Simulation summary

2H-MoTe2 (P63/mmc), Gd on Mo's site by r2SCAN+rVV10 (remark: the spin is unsure) => N_unpaired (excluding 4f, q = 0) 1, N_unpaired (excluding 4f, q = -1) 2, N_unpaired (excluding 4f, q = -2) 1, N_unpaired (excluding 4f, q = -3) 0.0
Dy2O3 (dysprosium sesquioxide) (#206), lead at the dysprosium position, lattice site of multiplicity 8 and Wyckoff letter a, bonded to 6 O, bond lengths averaging 2.28 Å by r²SCAN => N_unpaired (excluding 4f, q = +1) 0.0, N_unpaired (excluding 4f, q = -1) 0.0, N_unpaired (excluding 4f, q = -2) 1